{"compound": "Sr5OSe4", "space_group": "I4", "method": "r²SCAN+rVV10", "rms displacement along one axis at 298 K (Sr) [Å]": 0.106, "rms displacement along one axis at 298 K (O) [Å]": 0.132, "rms displacement along one axis at 298 K (Se) [Å]": 0.096}
{"compound": "Ga3Zr2", "space_group": "Fdd2", "method": "DFT (r2SCAN)", "rms displacement along one axis at 298 K (Zr) [Å]": 0.067, "rms displacement along one axis at 298 K (Ga) [Å]": 0.079}